Crystal & Space group & Case & Method & Result \\
\hline
TiHf2NbO8 & Cmmm & - & HSE06 & net magnetic moment 0.08 μB per atom \\
InGaAs2 & P-4m2 & (100) surface, 6.2 Å film & AM05 & electron affinity 4.46 eV \\
Ti$_{5}$Ta & P$\bar{6}$2m, #189 & (10$\bar{1}$0) facet, 17.4 Å thick & PBEsol & surface energy 2.01 J/m² \\
BaMnRhP₂(100) surface & I4̄m2 & t_film = 3.9 Å & PBEsol & work function 4.34 eV \\